Computed values

r²SCAN+rVV10 gives interstitial Zn in CdZn4Te4Se (Imm2) a binding energy E$_{b}$ of one inserted Zn atom of -2.25 eV, a single-Zn insertion potential of -1.13 V, a ΔV on adding one Zn atom of 16.5 Å³ and a ΔM$_{tot}$ of the cell on adding one Zn atom of 0.00 μ_B.